Computed values

## L12-ordered Pt3Ni
LDA results
volume per atom: 13.8 Å^3/atom